## strontium metatantalate (SrTa2O6) in C2/m, (110)-oriented surface, top layer O, then O and Ta
r²SCAN results
outward relaxation of surface O atoms relative to the slab center: 0.10 angstrom

## zinc blende gallium phosphide in F-43m, V_Ga center
HSE06 results
remark: v_Ga can rearrange into a lower defect
total magnetisation (charge state -1): 2 μB
total magnetisation (charge state -2): 1 μB
total magnetisation (charge state -3): 0 μB

## YCuTeS in P21/c, V_Te center
r2SCAN with HSE06 band edges results
remark: further charges may be stable
(+2/0) charge transition level above the VBM: 0.60 eV
(+2/0) charge transition level below the CBM: 0.54 eV

## ordered Mg0.125Zn0.875O(001) surface in Cm, top layer MgZnO2, then Zn2O2, from the bulk band edges
r²SCAN results
electron affinity χ: 4.1 eV

## Nb2Pd3Se8 in Pbam, Br_Se center, site 4h at 0.07 0.38 0.5
r2SCAN with HSE06 band edges results
remark: further charges may be stable
(+1/0) charge transition level above the VBM: 0.80 eV
(+1/0) charge transition level below the CBM: 0.21 eV

## Ruddlesden-Popper Ba2ZrO4 in I4/mmm, (101) surface, ending in half a plane of O over Ba
r²SCAN results
mean of the two principal surface stresses (tension positive): 0.4 N/m

## Cu2HgSnTe2Se2 in C2, N_Se center, in the growth that favours it most
r2SCAN+rVV10 with HSE06 band edges results
defect formation energy with EF halfway between the VBM and CBM: 2.95 eV

## X1-LSO, Lu_i center, in the growth that favours it most
r2SCAN with HSE06 band edges results
defect formation energy ΔHD,q (q = +3, EF = EV): -5.97 eV
defect formation energy ΔHD,q (q = +2, EF = EV): -1.90 eV
defect formation energy ΔHD,q (q = +1, EF = EV): 3.20 eV
defect formation energy ΔHD,q (q = 0, EF = EV): 8.77 eV
defect formation energy ΔHD,q (q = -1, EF = EV): 15.77 eV